Simulation summary

With DFT (r2SCAN), we obtain for a free-standing 2D crystal of In₃Ga₃Se₂STe₃ a mean in-plane Young's modulus of the sheet of 53.84 N/m.
Calculations on a sheet of SnGeC2 with DFT-PBEsol yield a mean in-plane Young's modulus of the sheet of 117.0 N/m.
With DFT-PBEsol, we obtain for a free-standing 2D crystal of In₃Ga₃SeS₂Te₃ a mean in-plane Young's modulus of the sheet of 50.83 N/m.
With SevenNet-l3i5 (machine-learned potential), we obtain for a free-standing 2D crystal of AlBN₂ a mean in-plane Young's modulus of the sheet of 142.0 N/m.
With DFT-PBE, we obtain for a free-standing 2D crystal of In₂GaAl₃Te₆ a mean in-plane Young's modulus of the sheet of 48.67 N/m.
With DFT (LDA), we obtain for a free-standing 2D crystal of InGaSSe a mean in-plane Young's modulus of the sheet of 68.15 N/m.
Calculations on a free-standing 2D crystal of MoSe₂ with r²SCAN+rVV10 yield a mean in-plane Young's modulus of the sheet of 113.9 N/m.
Calculations on a sheet of HfS2 with DFT-PBEsol yield a mean in-plane Young's modulus of the sheet of 82.41 N/m.